DFT results

Calculations on a film of titanium nitride on InAlP$_2$(110) with r²SCAN with HSE06 band edges (remark: this method failed a lab check: a barrier's change between two contacts on one III–V crystal; this method failed a lab check: a barrier's change between two nitrides or other such compounds on Si or Ge) yield an electron Schottky barrier of 0.799 eV and a hole Schottky barrier of 1.43 eV.

Calculations on Ca on ZnS(110) with r²SCAN with HSE06 band edges (remark: this method failed a lab check: a barrier's change between two contacts on one III–V crystal; this method failed a lab check: a barrier's change between two nitrides or other such compounds on Si or Ge) yield an electron Schottky barrier of 0.725 eV and a hole Schottky barrier of 2.63 eV.

Calculations on P63/mmc Mg(0001) on R-3c LaAlO3(0001) with r²SCAN+rVV10 with HSE06 band edges (remark: this method failed a lab check: a barrier's change between two metals on one substrate) yield an electron Schottky barrier of 0.379 eV and a hole Schottky barrier of 4.86 eV.

Calculations on platinum(111) on tin tungstate (010) with r²SCAN+rVV10 with HSE06 band edges (remark: this method failed a lab check: a barrier's change between two metals on one substrate) yield an electron Schottky barrier of 0.792 eV and a hole Schottky barrier of 0.986 eV.

With r²SCAN+rVV10 with HSE06 band edges, we obtain for Fm-3m Au(110) on Pbcn Rh2O3(001) (remark: this method failed a lab check: a barrier's change between two metals on one substrate) an electron Schottky barrier of 0.993 eV and a hole Schottky barrier of 1.57 eV.

With r²SCAN+rVV10 with HSE06 band edges, we obtain for ruthenium aluminide (111) on calcium molybdate (001) (remark: this method failed a lab check: a barrier's change between two metals on one substrate) an electron Schottky barrier of 0.419 eV and a hole Schottky barrier of 4.40 eV.

With r²SCAN+rVV10 with HSE06 band edges, we obtain for tetragonal yttrium disilicide (101) on BaMg$_2$P$_2$(0001), lattice match 3 (remark: this method failed a lab check: a barrier's change between two metals on one substrate) an electron Schottky barrier of 0.351 eV and a hole Schottky barrier of 1.41 eV.

Calculations on ML gallium(II) sulfide/Ti$_2$CCl$_2$ with r²SCAN+rVV10 with HSE06 band edges (remark: this method failed a lab check: a barrier's change between two contacts, against spectra) yield an electron Schottky barrier of 1.04 eV and a hole Schottky barrier of 2.23 eV.

Calculations on silver(100) on barium calcium tungstate (001) with r²SCAN+rVV10 with HSE06 band edges (remark: this method failed a lab check: a barrier's change between two metals on one substrate) yield an electron Schottky barrier of 0.784 eV and a hole Schottky barrier of 3.46 eV.

Calculations on yttrium monosilicide (010) on SrCaGe(100) with r²SCAN+rVV10 with HSE06 band edges (remark: this method failed a lab check: a barrier's change between two metals on one substrate) yield an electron Schottky barrier of 0.134 eV and a hole Schottky barrier of 0.722 eV.

With r²SCAN+rVV10 with HSE06 band edges, we obtain for titanium(0001) in contact with rhombohedral trifluoride-type aluminum fluoride (01−12) an electron Schottky barrier of 2.97 eV.

Calculations on δ-NbN(100) on Zr$_3$GeO$_8$(001) with r²SCAN+rVV10 with HSE06 band edges (remark: this method failed a lab check: a barrier's change between two metals on one substrate) yield an electron Schottky barrier of 1.61 eV and a hole Schottky barrier of 4.11 eV.

Calculations on titanium diboride (0001) on Ba$_4$As$_2$O(001), lattice match 3 with r²SCAN+rVV10 with HSE06 band edges (remark: this method failed a lab check: a barrier's change between two metals on one substrate) yield an electron Schottky barrier of 1.03 eV and a hole Schottky barrier of 0.105 eV.

Calculations on monolayer WS2 on In(001) with r²SCAN+rVV10 with HSE06 band edges (remark: this method failed a lab check: a barrier's change between two contacts, against spectra) yield an electron Schottky barrier of 0.492 eV and a hole Schottky barrier of 1.57 eV.

With r²SCAN with HSE06 band edges, we obtain for HfB2 on GaSb(110) (remark: this method failed a lab check: a barrier's change between two contacts on one III–V crystal; this method failed a lab check: a barrier's change between two nitrides or other such compounds on Si or Ge) an electron Schottky barrier of 0.385 eV and a hole Schottky barrier of 0.153 eV.

With r²SCAN+rVV10 with HSE06 band edges, we obtain for zirconium(10-10) on indium oxide (100) (remark: this method failed a lab check: a barrier's change between two metals on one substrate) an electron Schottky barrier of -0.677 eV and a hole Schottky barrier of 3.28 eV.

Calculations on P-3m1 NiTe2(0001) on P-3m1 HfS2(0001) with r²SCAN+rVV10 with HSE06 band edges (remark: this method failed a lab check: a barrier's change between two metals on one substrate) yield an electron Schottky barrier of 0.258 eV and a hole Schottky barrier of 1.59 eV.

With r²SCAN+rVV10 with HSE06 band edges, we obtain for Pbam Y4C5(100) on Cm InGa3N4(010) [wurtzite (11-20)] (remark: this method failed a lab check: a barrier's change between two metals on one substrate) an electron Schottky barrier of 0.261 eV and a hole Schottky barrier of 1.93 eV.

With r²SCAN+rVV10 with HSE06 band edges, we obtain for silver(110) on strontium fluoride (110), lattice match 4 (remark: this method failed a lab check: a barrier's change between two metals on one substrate) an electron Schottky barrier of 3.46 eV and a hole Schottky barrier of 5.61 eV.

With r²SCAN+rVV10 with HSE06 band edges, we obtain for ML zirconium triselenide/scandium(10-10) (remark: the sheet didn't stay whole; this method failed a lab check: a barrier's change between two contacts, against spectra) an electron Schottky barrier of 0.0498 eV and a hole Schottky barrier of 1.17 eV.

Calculations on TiIr$_3$(100) on antimony trisulfide (100) with r²SCAN+rVV10 with HSE06 band edges (remark: this method failed a lab check: a barrier's change between two metals on one substrate) yield an electron Schottky barrier of 1.35 eV and a hole Schottky barrier of 0.432 eV.

With r²SCAN+rVV10 with HSE06 band edges, we obtain for Nb$_3$Pt(100) on boron suboxide (01-12) (remark: this method failed a lab check: a barrier's change between two metals on one substrate) an electron Schottky barrier of 0.945 eV and a hole Schottky barrier of 1.86 eV.

With r²SCAN+rVV10 with HSE06 band edges, we obtain for Fm-3m Al(111) on I-42d AgAlTe2(110) (remark: this method failed a lab check: a barrier's change between two metals on one substrate) an electron Schottky barrier of 1.03 eV and a hole Schottky barrier of 0.930 eV.

Calculations on aluminum(100) on SnF$_3$(100) with r²SCAN+rVV10 with HSE06 band edges (remark: this method failed a lab check: a barrier's change between two metals on one substrate) yield an electron Schottky barrier of 0.540 eV and a hole Schottky barrier of 3.43 eV.

With r²SCAN+rVV10 with HSE06 band edges, we obtain for ML zirconium trisulfide/CuZn(110) (remark: this method failed a lab check: a barrier's change between two contacts, against spectra) an electron Schottky barrier of 0.0361 eV and a hole Schottky barrier of 1.99 eV.

Calculations on platinum(111) on sodium arsenide (0001) with r²SCAN+rVV10 with HSE06 band edges (remark: this method failed a lab check: a barrier's change between two metals on one substrate) yield an electron Schottky barrier of -0.231 eV and a hole Schottky barrier of 0.948 eV.

Calculations on NdPt$_2$(110) on zinc selenide (110) with r²SCAN+rVV10 with HSE06 band edges (remark: this method failed a lab check: a barrier's change between two metals on one substrate; 4f levels left out) yield an electron Schottky barrier of 0.867 eV and a hole Schottky barrier of 1.47 eV.

Calculations on P42/mnm MoO2(100) on F-43m GaSb(110) with r²SCAN+rVV10 with HSE06 band edges (remark: this method failed a lab check: a barrier's change between two metals on one substrate) yield an electron Schottky barrier of 0.586 eV and a hole Schottky barrier of 0.0287 eV.

With r²SCAN+rVV10 with HSE06 band edges, we obtain for hexagonal lanthanum(0001) on strontium oxide (100) (remark: this method failed a lab check: a barrier's change between two metals on one substrate) an electron Schottky barrier of 0.349 eV and a hole Schottky barrier of 4.43 eV.

Calculations on I4/mcm Ta5Si3(110) on R-3m RbLaSe2(10-11) with r²SCAN+rVV10 with HSE06 band edges (remark: this method failed a lab check: a barrier's change between two metals on one substrate) yield an electron Schottky barrier of 0.211 eV and a hole Schottky barrier of 2.66 eV.

Calculations on Pd$_2$B(010) on Ba$_5$Sb$_4$(100) with r²SCAN+rVV10 with HSE06 band edges (remark: this method failed a lab check: a barrier's change between two metals on one substrate) yield an electron Schottky barrier of 0.213 eV and a hole Schottky barrier of 0.501 eV.

With r²SCAN+rVV10 with HSE06 band edges, we obtain for Co$_2$FeAl(111) on molybdenum diselenide (0001) (remark: this method failed a lab check: a barrier's change between two metals on one substrate) an electron Schottky barrier of 0.566 eV and a hole Schottky barrier of 0.835 eV.